{"compound": "4H-SiC", "space_group": "No. 186", "system": "complex formed by carbon on the silicon site and substitutional aluminum on the silicon site (C_Si–Al_Si), 4H polytype, charge -1, C1 symmetry, local vibrational mode: the 3rd highest of 3, mostly of atoms other than the defect's C, in a phonon gap", "method": "r2SCAN", "remark": "its lab check passed, but had no case like this", "¹²C→¹³C isotope shift of the harmonic frequency for the defect's C atom [cm⁻¹]": -1.9, "change in harmonic wavenumber when one carbon-12 atom 1.71 Å from the defect's carbon is replaced by carbon-13 [cm⁻¹]": -13.7}
{"compound": "Si", "system": "complex formed by a copper interstitial and boron at a substitutional site (Cu_i–B_Si), charge 0, C3v symmetry, local vibrational mode: the only one found about its light atoms", "method": "r2SCAN", "remark": "further local modes may be missing", "change in harmonic wavenumber when the defect's boron-11 atom is replaced by boron-10 [cm⁻¹]": 30.1, "Δω_harm (²⁸Si→³⁰Si, one Si at 2.06 Å from defect B) [cm⁻¹]": -2.1}
{"compound": "low quartz (SiO2)", "system": "complex formed by substitutional boron on the silicon site and substitutional boron on the silicon site (B_Si–B_Si), charge -1, C1 symmetry, local vibrational mode: the 2nd highest of 3, shared by the defect's B and B, in a phonon gap", "method": "r2SCAN", "remark": "its lab check passed, but had no case like this; may lie within the host's longitudinal optical band", "Δω_harm (¹¹B → ¹⁰B, both defect B atoms) [cm⁻¹]": 22.4}
{"compound": "beta-Si3N4", "space_group": "P63/m", "system": "B on Si's site next to P on Si's site, charge 0, C1 symmetry, local vibrational mode: the 4th highest of 6, mostly of atoms other than the defect's P and B, in a phonon gap", "method": "r2SCAN", "remark": "its lab check passed, but had no case like this", "change in harmonic wavenumber when the defect's boron-11 atom is replaced by boron-10 [cm⁻¹]": 2.6, "isotopic shift in harmonic frequency on replacing ¹⁴N with ¹⁵N at a site 1.61 Å from the defect's B [cm⁻¹]": -12.5}
{"compound": "monoclinic ZrO2", "system": "complex formed by a hydrogen interstitial and substitutional lanthanum on the zirconium site (H_i–La_Zr), charge 0, C1 symmetry, local vibrational mode: the highest of 2, mainly a stretch of O-H", "method": "r2SCAN", "remark": "the structure may be metastable in r2SCAN; rough, as the stretch pulls hard on its neighbours", "deuterium isotopic shift Δν in the harmonic approximation (D substituted for the defect H) [cm⁻¹]": -924.4, "harmonic H/D frequency ratio with the defect's H replaced by D": 1.375, "Δω_harm (¹⁶O → ¹⁸O at an O site 0.98 Å from the defect H) [cm⁻¹]": -10.7}
{"compound": "monoclinic HfO2", "space_group": "No. 14", "system": "complex formed by a nitrogen interstitial and a hydrogen interstitial (N_i–H_i), charge +2, C1 symmetry, local vibrational mode: the 4th highest of 4", "method": "r2SCAN", "remark": "its lab check passed, but had no case like this; the structure may be metastable in r2SCAN", "Δω_harm (¹⁴N → ¹⁵N at the defect N) [cm⁻¹]": -18.0}
{"compound": "Ge", "system": "complex formed by silicon at a substitutional site and nitrogen at a substitutional site (Si_Ge–N_Ge), at the measured lattice, charge +1, C3v symmetry, local vibrational mode: the highest of 4, shared by the defect's N and Si", "method": "r2SCAN", "isotopic shift Δν in the harmonic approximation (³⁰Si relative to ²⁸Si at the Si atom of the defect) [cm⁻¹]": -3.7, "Δω_harm (¹⁴N → ¹⁵N at the defect N) [cm⁻¹]": -12.3}
{"compound": "HfZrO4", "space_group": "Pc", "system": "interstitial N, polar orthorhombic phase, Hf and Zr in alternate (001) planes, charge 0, at a 3-fold site of O, C1 symmetry, local vibrational mode: the only one, mainly a stretch of O-N", "method": "r2SCAN", "remark": "its lab check passed, but had no case like this", "Δω_harm (¹⁴N → ¹⁵N at the defect N) [cm⁻¹]": -21.7, "Δω_harm (¹⁶O → ¹⁸O at an O site 1.35 Å from the defect N) [cm⁻¹]": -26.5}